First-principles data

crystal & system & method & remark & result \\
\hline
the gas-phase reaction SiH3N(C(CH3)(NCH3))(CH3) → SiH3NC(CH3)(NCH3) + CH3 & - & ωB97M(2)//PBE0-D3(BJ) & not checked against measurements; a species has a lower, rearranged form & molar enthalpy of reaction at 298 K 353.5 kJ mol⁻¹ \\
gas-phase reaction Al(MeCp)(CH3)2 → AlH(CH3)2 + cyclo[C(CH2)CHCHCHCH] & - & CCSD(T)//PBE0-D3(BJ) & the same calculation in ωB97M-V missed its lab check & molar enthalpy of reaction at 298 K 182.8 kJ mol⁻¹ \\
gas-phase reaction MoF6 + SiH4 → MoHF5 + SiH3F & - & CCSD(T)//PBE0-D3(BJ) & not checked against measurements & reaction enthalpy change, ΔH_rxn (298 K) -13.1 kJ mol⁻¹ \\
gas-phase reaction WCp2H2 → WCp2 + H2 & - & r2SCAN-D4//PBE0-D3(BJ) & not checked against measurements; spin-orbit coupling is treated only roughly & reaction enthalpy change, ΔH_rxn (298 K) 175.7 kJ mol⁻¹ \\
the gas-phase reaction Hf(tBu)4 → HfH(tBu)3 + Me2C=CH2 & - & ωB97M(2)//PBE0-D3(BJ) & not checked against measurements & reaction enthalpy change, ΔH_rxn (298 K) 99.6 kJ mol⁻¹ \\
the gas-phase reaction SiH3(iBu) → SiH2 + isobutane & - & ωB97M-V//PBE0-D3(BJ) & - & reaction enthalpy change, ΔH_rxn (298 K) 216.1 kJ mol⁻¹; ΔG (298 K, 1 bar) 174 kJ mol⁻¹; ΔG (500 K, 1 bar) 144 kJ mol⁻¹; ΔG (700 K, 1 bar) 116 kJ mol⁻¹ \\
the gas-phase reaction Zn(NEt2)2 → ZnH(NEt2) + EtN=CHMe & - & ωB97M-V//PBE0-D3(BJ) & not checked against measurements & reaction enthalpy change, ΔH_rxn (298 K) 85.2 kJ mol⁻¹; ΔG (298 K, 1 bar) 29 kJ mol⁻¹; ΔG (500 K, 1 bar) -12 kJ mol⁻¹; ΔG (700 K, 1 bar) -54 kJ mol⁻¹ \\
the gas-phase reaction WF6 + Si(OSiH3)3 → WF5 + SiF(OSiH3)3 & second reactant: a molecular model of an E′ centre, which is a threefold Si with an unpaired electron; surface modeled: silica & ωB97M-V//ωB97X-D3(BJ) & not checked against measurements; strong spin-orbit coupling is left out & enthalpy change from reactants to products at 298 K -203.0 kJ mol⁻¹; Gibbs free energy of reaction at 100 °C and 1 bar -209.3 kJ mol⁻¹; Gibbs free energy of reaction at 200 °C and 1 bar -211.1 kJ mol⁻¹; Gibbs free energy of reaction at 300 °C and 1 bar -212.9 kJ mol⁻¹; Gibbs free energy of reaction at 400 °C and 1 bar -214.6 kJ mol⁻¹ \\
gas-phase reaction RuO4 + SiF(OSiH3)3 → RuO3(OSi(OSiH3)3)F & second reactant: a molecular model of a fluoride; surface modeled: silica & r2SCAN-D4//ωB97X-D3(BJ) & not checked against measurements; a species has a lower, rearranged form & enthalpy change from reactants to products at 298 K 130.8 kJ mol⁻¹ \\
gas-phase oxidative addition Mo(CH2CHCH2)Cp(CO) + NH3 → MoH(CH2CHCH2)(NH2)Cp(CO) & - & PW6B95-D3(BJ)//ωB97X-D3(BJ) & the same calculation in ωB97M-V missed its lab check on transition metals' reaction enthalpies & enthalpy change from reactants to products at 298 K 0.7 kJ mol⁻¹ \\
gas-phase protolysis Ir(EtCp)(cod) + HI → Ir(cod)I + EtCpH & EtCpH: 1-ethylcyclopentadiene, cod: 1,5-cyclooctadiene & ωB97M-V//ωB97X-D3(BJ) & this method missed its lab check on transition metals' reaction enthalpies & enthalpy change from reactants to products at 298 K 93.3 kJ mol⁻¹; Gibbs free energy of reaction at 100 °C and 1 bar 71.7 kJ mol⁻¹; Gibbs free energy of reaction at 200 °C and 1 bar 66.1 kJ mol⁻¹; Gibbs free energy of reaction at 300 °C and 1 bar 60.7 kJ mol⁻¹; Gibbs free energy of reaction at 400 °C and 1 bar 55.5 kJ mol⁻¹ \\
the gas-phase reaction CH3CH2I → C2H5 + I & - & ωB97M-V//PBE0-D3(BJ) & - & molar enthalpy of reaction at 298 K 221.3 kJ mol⁻¹ \\
protolytic elimination of HF from TaF₅ + HCl to form TaClF₄ in the gas phase & - & r2SCAN-D4//ωB97X-D3(BJ) & the same calculation in ωB97M-V missed its lab check on transition metals' reaction enthalpies & enthalpy change from reactants to products at 298 K 33.4 kJ mol⁻¹ \\
gas-phase reaction WOCl4 → WOCl3 + Cl & - & ωB97M-V//PBE0-D3(BJ) & - & molar enthalpy of reaction at 298 K 269.1 kJ mol⁻¹ \\
gas-phase reaction BiH2(SMe) → BiH + MeSH & - & ωB97M(2)//PBE0-D3(BJ) & not checked against measurements; spin-orbit coupling is treated only roughly & reaction enthalpy change, ΔH_rxn (298 K) 51.2 kJ mol⁻¹ \\
gas-phase reaction GaMe2(NHiPr) → GaMe2(NH2) + propene & - & PBE0-D3(BJ) & not checked against measurements & reaction enthalpy change, ΔH_rxn (298 K) 75.8 kJ mol⁻¹; reaction entropy at 298 K and 1 bar 180 J/(mol K) \\
gas-phase reaction NbBr5 → NbBr4 + Br & - & r2SCAN+rVV10//PBE0-D3(BJ) & not checked against measurements & molar enthalpy of reaction at 298 K 236.6 kJ mol⁻¹ \\
gas-phase reaction HMe-amd → CH3NHC(CH3)N + CH3 & HMe-amd: N,N'-dimethylacetamidine & rev-vdW-DF2//PBE0-D3(BJ) & - & molar enthalpy of reaction at 298 K 325.2 kJ mol⁻¹ \\
oxidative addition of HI to Ir(acac)(CO) to form IrH(acac)I(CO) in the gas phase & acac: acetylacetonate & ωB97M-V//ωB97X-D3(BJ) & this method missed its lab check on transition metals' reaction enthalpies & enthalpy change from reactants to products at 298 K -236.5 kJ mol⁻¹; Gibbs free energy of reaction at 100 °C and 1 bar -181.3 kJ mol⁻¹; Gibbs free energy of reaction at 200 °C and 1 bar -166.1 kJ mol⁻¹; Gibbs free energy of reaction at 300 °C and 1 bar -150.8 kJ mol⁻¹; Gibbs free energy of reaction at 400 °C and 1 bar -135.6 kJ mol⁻¹ \\
gas-phase reaction SnEt4 + NH3 → SnEt3(NH2) + C2H6 & - & CCSD(T)//PBE0-D3(BJ) & not checked against measurements & reaction enthalpy change, ΔH_rxn (298 K) -22.6 kJ mol⁻¹ \\
the gas-phase reaction WOI2 → WOI + I & - & r2SCAN+rVV10//PBE0-D3(BJ) & not checked against measurements & molar enthalpy of reaction at 298 K 324.8 kJ mol⁻¹ \\
the gas-phase reaction Si(CH3)3(OCH(CH2N(CH3)2)(CH3)) → Si(CH3)3(OC(CH2)(CH3)) + HN(CH3)2 & - & r2SCAN-D4//PBE0-D3(BJ) & not checked against measurements & molar enthalpy of reaction at 298 K 56.6 kJ mol⁻¹ \\
gas-phase reaction Al(C2H5)2(EtCp) → Al(C2H5)2 + EtCp & - & r2SCAN-D4//PBE0-D3(BJ) & not checked against measurements & molar enthalpy of reaction at 298 K 312.6 kJ mol⁻¹ \\
gas-phase reaction AlH2(NMe2) → AlH + HNMe2 & - & CCSD(T)//PBE0-D3(BJ) & not checked against measurements & reaction enthalpy change, ΔH_rxn (298 K) 212.0 kJ mol⁻¹ \\
gas-phase reaction VCp2 + NH3 → VCp(NH2) + CpH & - & ωB97M-V//PBE0-D3(BJ) & not checked against measurements & reaction enthalpy change, ΔH_rxn (298 K) 191.8 kJ mol⁻¹; ΔG (298 K, 1 bar) 170 kJ mol⁻¹; ΔG (500 K, 1 bar) 155 kJ mol⁻¹; ΔG (700 K, 1 bar) 140 kJ mol⁻¹ \\
gas-phase reaction Zn(nBu)Cl → ZnHCl + C4H8 & C4H8: 1-butene & PBE0-D3(BJ) & not checked against measurements & reaction enthalpy change, ΔH_rxn (298 K) 112.0 kJ mol⁻¹; reaction entropy at 298 K and 1 bar 144 J/(mol K) \\
gas-phase abstraction NbH3Cp2 + H → NbH2Cp2 + H2 & - & ωB97M-V//ωB97X-D3(BJ) & this method missed its lab check on transition metals' reaction enthalpies & enthalpy change from reactants to products at 298 K -182.3 kJ mol⁻¹; Gibbs free energy of reaction at 100 °C and 1 bar -191.6 kJ mol⁻¹; Gibbs free energy of reaction at 200 °C and 1 bar -194.0 kJ mol⁻¹; Gibbs free energy of reaction at 300 °C and 1 bar -196.3 kJ mol⁻¹; Gibbs free energy of reaction at 400 °C and 1 bar -198.6 kJ mol⁻¹ \\
gas-phase reaction Si(NCO)4 + HF → SiF(NCO)3 + HNCO & - & ωB97M(2)//PBE0-D3(BJ) & not checked against measurements & reaction enthalpy change, ΔH_rxn (298 K) -47.7 kJ mol⁻¹ \\
gas-phase reaction As(NHtBu)3 → As(NH2)(NHtBu)2 + Me2C=CH2 & - & PBE0-D3(BJ) & not checked against measurements & reaction enthalpy change, ΔH_rxn (298 K) 74.2 kJ mol⁻¹; reaction entropy at 298 K and 1 bar 207 J/(mol K) \\
the gas-phase reaction Hacac → CH3CCC(CH3)O + H2O & Hacac: acetylacetone (enol) & RPBE//PBE0-D3(BJ) & not checked against measurements & molar enthalpy of reaction at 298 K 159.0 kJ mol⁻¹ \\
gas-phase reaction Si(iPr)4 → SiH(iPr)3 + propene & - & PBE0-D3(BJ) & not checked against measurements & reaction enthalpy change, ΔH_rxn (298 K) 113.8 kJ mol⁻¹; reaction entropy at 298 K and 1 bar 201 J/(mol K) \\
the gas-phase reaction BMe2(iBu) → BHMe2 + Me2C=CH2 & - & r2SCAN-D4//PBE0-D3(BJ) & not checked against measurements & reaction enthalpy change, ΔH_rxn (298 K) 118.6 kJ mol⁻¹ \\